Simulation summary

Crystal & Symmetry & System & Theory & Remark & Result \\
\hline
Ta2Zr4C5 & C2/m & Ge(C) (site 2 of 3), 1 in 15 & r2SCAN+SOC & - & DOS near E_F (about ±0.4 eV) 0.287 states/eV per atom \\
AlPtCaBa & R3m & Au(Pt), 25% Au & r2SCAN & - & DOS near E_F (about ±0.4 eV) 0.877 states/eV per atom \\
In3Al3As4Sb2 & P2 & Mg substituting for In (next to 2 As and 2 Sb), 1 in 6 & rVV10 & doubtful: it includes the strain energy of another functional's geometry & ΔE_sub -0.2 eV \\
Zn2MgO3 & Pmn2_1 & neutral Zn(Mg), 48-atom cell & r2SCAN & - & mean outward NN displacement Δr around the defect 0.012 Å; maximum displacement of a host atom from its unrelaxed position 0.024 Å \\
BiRhS2 & R-3m & Mn(Rh), 25% Mn & HSE06 & doubtful & net μ_spin per cell 3.797 Bohr magnetons \\
SnInCu & P4/nmm & (100) surface, 6.7 Å film & PBEsol & - & surface energy σ 0.7 J/m2 \\
Al2ZnLa4 & R-3m & (10-11) surface, 13.4 Å film & mBEEF & doubtful: it includes the strain energy of another functional's geometry & surface energy σ 0.9 J/m2 \\
Cr3Si-type PtMo3 & - & Li(Pt), 1 in 8 & r2SCAN & - & lattice parameter a 4.973 Å; avg. dopant–NN distance (12 neighbors) 2.736 Å; relative variation of the volume per atom -0.679 % \\
L12 TaIr3 & Pm-3m & - & vdW-DF & - & DOS near E_F (about ±0.4 eV) 0.417 states/eV per atom \\
GaMnSi & I4/mmm & (101) surface, 8.7 Å film & LDA & doubtful: it includes the strain energy of another functional's geometry & surface energy σ 2.1 J/m2 \\
Sn2BaTe3 & Pmc2_1 & - & r2SCAN & - & lattice parameter a 4.455 Å; unit-cell edge length b 11.96 Å; unit cell dimension c 8.175 Å \\
Ag3AuLa3 & Imm2 & (010) surface, 9.4 Å film & HSE03 & - & work function 3.2 eV \\
TaSnSe2 & P63/mmc & (11-20) surface, 5.1 Å film & PBEsol & - & surface energy σ 1.0 J/m2 \\
Ca3Sr2Ba4 & C2/m & (001) surface, 9.9 Å film & HSE06 & - & DOS near E_F (about ±0.2 eV) 1.129 states/eV per atom \\
HgLi2HF6 & C2/m & - & PBEsol & - & formation energy from the elements -2.0 eV per atom \\
In2Al4N3P3 & Cm & Se substituting for P (next to 2 Al and 2 In), 16.7% Se & r2SCAN & - & lattice parameter a 18.57 Å; unit-cell edge length b 3.544 Å; unit cell dimension c 6.131 Å; avg. dopant–NN distance (4 neighbors) 2.482 Å; relative variation of the volume per atom 1.510 % \\
ZrCu2Na2S4 & C2/m & (001) surface, 13.0 Å film & vdW-DF-cx & - & CBM depth below vacuum 2.7 eV \\
FeCuSb & P4/nmm & - & PET-OMat-S (machine-learned potential) & - & elastic stiffness coefficient c44 47.38 GPa; isotropic Poisson ratio (VRH) 0.298; longitudinal sound velocity v_l (polycrystalline) 4.233 km s⁻¹; transverse acoustic velocity v_T in polycrystalline form 2.271 km s⁻¹; θ_D from elastic constants 299.7 K \\
V4AlC2P & P-6m2 & (11-20) surface, 5.9 Å film & PBEsol & - & surface energy σ 3.0 J/m2 \\
Ag3AsS4 & Pmn2_1 & - & vdW-DF3-opt2 & - & theoretical energy gap between occupied and unoccupied states 0.394 eV \\
SrNa2O2 & P-3m1 & neutral V(Sr), 45-atom cell & LDA (VWN) & - & net μ_spin per cell 2 Bohr magnetons; maximum spin magnetic moment on a single atom 0.193 Bohr magnetons \\
Ta2Ba3O7 & I4/mmm & neutral V(Ta), 24-atom cell, from the pure elements & HSE06 & doubtful: it includes the strain energy of another functional's geometry & defect formation energy 4.3 eV \\
Bi2SnPd6 & Cm & As(Sn), 1 in 4 & HSE06 & doubtful & ΔE_sub 1.2 eV \\
Ga5In2P3Sb4 & R3m & - & GAM & - & Hill-averaged shear modulus G_H 31.05 GPa; Young's modulus (Voigt–Reuss–Hill average) 76.02 GPa; elastic stiffness coefficient c11 90.98 GPa; elastic stiffness coefficient c12 26.72 GPa; elastic stiffness coefficient c13 19.06 GPa \\